- NaO6ScSi2 pyroxene: DFT (PBEsol) formation enthalpy -2.99 eV per atom